First-principles data

Formula	Case	Method	Remark	Result
one Na atom on free-standing monolayer 1H-WS2 with O in place of one S of the upper face	at the transition state for passing through	r2SCAN+rVV10	-	d_min(Na–S) 2.39 Å; deformation energy, E_def, of the 2D sheet 7.59 eV
reaction Rh(cod)(Cp)* + O* → Rh(cyclo[CCHCHCHCH])(cod)* + OH* on Rh(111) precovered with 7.6 O per nm²	1.57 nm² cell, cod: 1,5-cyclooctadiene	harmonic transition-state theory on rev-vdW-DF2	this method missed its lab check on clean surfaces' barriers; the layer rearranges into a higher form than its reference, and a lower one may exist; the search may have missed a lower arrangement of the layer; may be too fast, as any rise to the separated fragments isn't counted	base-10 logarithm of the per-site forward rate constant in s⁻¹ at 200 °C and unit coverages 8.4; base-10 logarithm of the per-site forward rate constant in s⁻¹ at 300 °C and unit coverages 9.2; base-10 logarithm of the per-site forward rate constant in s⁻¹ at 400 °C and unit coverages 9.7
bare W(110) slab	reaction Ru(EtCp)2 → Ru(EtCp)* + EtCp* (Ru(EtCp)2 = bis(ethylcyclopentadienyl)ruthenium) at a full inhibitor layer of acetylacetone (enol) (bound by Hacac → C5H7O2* + ½ H2; 2.7 per nm²), 1.48 nm² cell, gas at 10 Pa	transition-state theory on rev-vdW-DF2//r2SCAN+rVV10	not checked against measurements; a structure isn't fully relaxed; from a constrained structure, not a true saddle; the final products' energy is unknown; the inhibitors move aside, over an unknown barrier; with estimated vibrations	log₁₀ of the net reaction rate per surface site (s⁻¹) at 150 °C, side reactions ignored -55.0; log₁₀ of the net reaction rate per surface site (s⁻¹) at 250 °C, side reactions ignored -44.9; log₁₀ of the net reaction rate per surface site (s⁻¹) at 350 °C, side reactions ignored -37.9
clean (100)-oriented TiN surface	(1-ethyl-1,4-cyclohexadiene)(ethylbenzene)ruthenium adsorbed on a full inhibitor layer of 3-hexyne (bound by hexyne → C6H9* + ½ H2; 2.8 per nm²), less one molecule per cell,, 1.78 nm² cell	r2SCAN+rVV10	-	shortest H–Ti distance between the molecule and the surface (H in the molecule, Ti in the surface) 3.06 Å; Δz of the precursor's Ru from the undisturbed layer's top heavy atom, positive above it 0.3 Å; net Bader charge of the adsorbed molecule -0.01 e